Task: estimate the GGA-PBEsol result for Te-site S (S_Te) in manganese telluride (Cmcm, No. 63) (1 in 16).
Answer: density of states within about 0.4 eV of the Fermi level 0.662 states/eV per atom, net spin moment of the cell 0.000 μB and largest spin moment on one atom 3.679 μB

Q: What does GGA-PBE give for the TiTaS2 (100) surface (Imm2, No. 44) (8.2 Å film)?
A: The theoretical band gap is 0.0 eV.

Task: estimate the GGA-PBEsol result for Ga3Al2AsSb4 (Cm, No. 8).
Answer: formation energy -0.2 eV/atom

Q: What does GGA-PBEsol give for Ir-site Co (Co_Ir) in Ru5Ir (R32, No. 155) (1 in 4)?
A: The substitution energy is 0.6 eV.